First-principles data

With rev-vdW-DF2//r²SCAN+rVV10, we obtain for the removal of one surface atom as AsO(g) on initially clean GaAs(110) after adsorption of 17.7 O atoms per nm² (surface area of 1.35 nm² per cell) (remark: not checked against measurements; a rebuilt layer, which a real surface needn't reach; an upper bound) a removal energy (at the easiest site found, with any ligands taken from the surface) of 3.57 eV.